Calculated properties

We ran r2SCAN on interstitial As in WO3 (space group P21/c) and found that its arsenic Bader net charge at a total defect charge of +3 is 1.89 e. When a substitutional arsenic impurity at the nitrogen site (AsN) in β-trisilicon tetranitride (Wyckoff position 6h, coordinated by 3 Si at 1.74 Å on average) is calculated with r2SCAN, the arsenic Bader net charge at a total defect charge of +2 is -0.49 e, the arsenic Bader net charge at a total defect charge of 0 is -1.82 e and the arsenic Bader net charge at a total defect charge of -2 is -1.80 e. We ran r2SCAN on As on Ba's site in rhombohedral BaTiO3 (space group R3m) and found that its arsenic Bader net charge at a total defect charge of +3 is 2.48 e and its arsenic Bader net charge at a total defect charge of +1 is 1.79 e. We ran r2SCAN on arsenic at an interstitial site (As$_\text{i}$) in alpha-quartz silicon(IV) oxide and found that its arsenic Bader net charge at a total defect charge of +3 is 1.87 e, its arsenic Bader net charge at a total defect charge of +2 is 1.26 e, its arsenic Bader net charge at a total defect charge of 0 is 0.08 e, its arsenic Bader net charge at a total defect charge of -1 is -0.48 e, its arsenic Bader net charge at a total defect charge of -2 is -1.06 e and its arsenic Bader net charge at a total defect charge of -3 is -1.58 e. We ran r2SCAN on a substitutional arsenic impurity at the magnesium site (AsMg) in rutile magnesium difluoride and found that its arsenic Bader net charge at a total defect charge of +1 is 2.09 e, its arsenic Bader net charge at a total defect charge of 0 is 1.46 e, its arsenic Bader net charge at a total defect charge of -1 is 0.76 e, its arsenic Bader net charge at a total defect charge of -2 is 0.03 e and its arsenic Bader net charge at a total defect charge of -3 is -0.70 e. When a substitutional arsenic impurity at the germanium site (AsGe) in α-quartz germanium(IV) oxide is calculated with r2SCAN, the arsenic Bader net charge at a total defect charge of +1 is 2.91 e and the arsenic Bader net charge at a total defect charge of -1 is 1.91 e. When arsenic at an interstitial site (As$_\text{i}$) in cubic yttrium sesquioxide (space group Ia$\bar{3}$, No. 206) is calculated with r2SCAN, the arsenic Bader net charge at a total defect charge of +5 is 2.69 e, the arsenic Bader net charge at a total defect charge of +3 is 1.62 e, the arsenic Bader net charge at a total defect charge of +1 is 0.50 e, the arsenic Bader net charge at a total defect charge of -1 is -0.73 e and the arsenic Bader net charge at a total defect charge of -3 is -1.69 e. When the reaction As (adatom) + P (top layer) → As (top layer) + P (adatom) (incorporation of an adatom) on pristine InP(110) (periodic cell with a 1.47 nm² cross section) is calculated with r2SCAN+rVV10 (remark: charges from the smooth valence density), the Bader charge of the As atom (as an adatom) is -0.21 e and the Bader charge of the As atom (in the top layer) is -0.60 e. When arsenic at an interstitial site (As$_\text{i}$) in cubic strontium titanium trioxide is calculated with r2SCAN, the arsenic Bader net charge at a total defect charge of +5 is 2.65 e, the arsenic Bader net charge at a total defect charge of +3 is 1.69 e and the arsenic Bader net charge at a total defect charge of -1 is -0.06 e. We ran r2SCAN on a substitutional arsenic impurity at the calcium site (AsCa) in fluorite calcium difluoride (remark: this charge state isn't settled) and found that its arsenic Bader net charge at a total defect charge of +3 is 3.28 e, its arsenic Bader net charge at a total defect charge of +1 is 2.04 e, its arsenic Bader net charge at a total defect charge of 0 is 1.43 e, its arsenic Bader net charge at a total defect charge of -1 is 0.73 e, its arsenic Bader net charge at a total defect charge of -2 is 0.03 e and its arsenic Bader net charge at a total defect charge of -3 is -0.65 e. We ran r2SCAN+rVV10 on arsenic at an interstitial site (As$_\text{i}$) in rhombohedral dibismuth tritelluride (space group R$\bar{3}$m, No. 166) and found that its arsenic Bader net charge at a total defect charge of +3 is 0.27 e and its arsenic Bader net charge at a total defect charge of -1 is -0.32 e. We ran r2SCAN on a substitutional arsenic impurity at the oxygen site (AsO) in paratellurite (tellurium(IV) oxide) and found that its arsenic Bader net charge at a total defect charge of +3 is 1.19 e, its arsenic Bader net charge at a total defect charge of +1 is 0.43 e and its arsenic Bader net charge at a total defect charge of -1 is -0.36 e.